Calculated properties

At the r2SCAN+rVV10 and r2SCAN level, monoclinic InSbSe in Cm, no. 8 shows a single-crystal elastic constant C11 of 68.1 GPa, a single-crystal elastic constant C12 of 21.5 GPa, a single-crystal elastic constant C13 of 19.6 GPa, a single-crystal elastic constant C22 of 88.0 GPa, a single-crystal elastic constant C23 of 24.9 GPa and a single-crystal elastic constant C33 of 36.4 GPa. According to r²SCAN, hexagonal In3IrRhZr3 in P-6, no. 174 has a resistivity ρ_a at room temperature of 56 μΩ cm and a c-axis resistivity at room temperature of 15 μΩ cm. At the r2SCAN + spin-orbit coupling level, orthorhombic CrMg2SrN4 in Pmn2_1, no. 31 shows a n_i(900 K) of 8.9e+15 cm⁻³. At the r²SCAN level, orthorhombic AlBa4SbO8 in Cmmm, no. 65 shows a formation energy of -2.78 eV atom⁻¹. According to r²SCAN, orthorhombic Ca2PN3 in Cmce, no. 64 (T/K = 600) has a median free path of the heat carriers of 12 nm, a median phonon group velocity (heat-carrying modes) of 4.3 km s⁻¹ and a median τ of heat-carrying phonons of 2.7 ps. According to r²SCAN, tetragonal NbRuO4 in I4_1md, no. 109 has a wavenumber shift per unit pressure of the highest-lying mode of 5.7 cm-1/GPa, a Grüneisen parameter of the highest-frequency mode of 1.78, a minimum mode Grüneisen parameter γ_min (ω ≥ 50 cm-1) of -8.3 and a K_0 of 251 GPa. At the r2SCAN + spin-orbit coupling level, holes in SiAsSe in Pnna shows a maximum power factor divided by relaxation time at room temperature of 13 ×10¹⁰ W/(m K² s), a maximum power factor divided by relaxation time at 600 K of 20 ×10¹⁰ W/(m K² s) and a maximum power factor divided by relaxation time at 900 K of 21 ×10¹⁰ W/(m K² s). At the r²SCAN level, DyPtSb in F-43m (at 300 K) shows a percentage ratio of third-order to harmonic forces under classical thermal sampling of 16, a percentage share of four-phonon interactions in the scattering of heat-conducting phonons of 8 and a percentage of κ_lat carried by phonon coherences of 1. At the r²SCAN level, orthorhombic BiLa3O7 in Cmcm, no. 63 shows a calculated energy band gap of 1.83 eV. According to r²SCAN, the Hf(4f) photoemission peak of hexagonal HfLa3Sb5 in P6_3/mcm, no. 193 (reference: hafnium, in space group 194) has a binding energy below the Fermi energy of 14.89 eV, a binding energy shift ΔE_B of 0.69 eV, an initial-state contribution to the binding energy shift of 0.67 eV and a relaxation contribution to the binding energy shift of 0.02 eV. According to r2SCAN + spin-orbit coupling, Ba5ZrN4F2 in Amm2 (remark: The undoped crystal's own electrons and holes change the coefficient by 10 μV/K or more up to 10¹⁸ per cm³ at 900 K, and the second set's often at heavier doping and lower temperature too. Those values hang on the gap, and on giving electrons and holes the same relaxation time. r2SCAN usually makes a gap too narrow. HSE06 gives these bands a gap of 1.81 eV) has a S_undoped(900 K) with DOS scattering of -675 uV/K. At the r2SCAN+rVV10 level, Y3AlC3 in Pmma shows a nearest-neighbour spacing d(C–C) of 1.32 Å, a distance between the nearest aluminum and carbon atoms of 2.01 Å and a distance between the nearest yttrium and carbon atoms of 2.35 Å. According to r²SCAN, AuIn2 in Fm-3m has an Au-projected ⟨ω_ph⟩ of 81 cm⁻¹ and an In-projected ⟨ω_ph⟩ of 102 cm⁻¹. According to r²SCAN, Zr2Al4C5 in R-3m (at 300 K) has a κ-weighted median phonon group velocity for transport along the most conductive direction of 2.9 km s⁻¹ and a median relaxation time τ of the heat carriers in the direction of maximum thermal conductivity of 8.9 ps. At the r2SCAN+rVV10 level, orthorhombic Sb2O6S in P2_12_12, no. 18 (remark: without LO-TO splitting) shows a highest Γ-point phonon frequency of 1169 cm⁻¹. At the r2SCAN+rVV10 level, rhombohedral ScSb3Te6 in R-3m, no. 166 (T/K = 300) shows a κ-weighted median phonon group velocity for transport along the most conductive direction of 1.3 km s⁻¹ and a median relaxation time τ of the heat carriers in the direction of maximum thermal conductivity of 20 ps.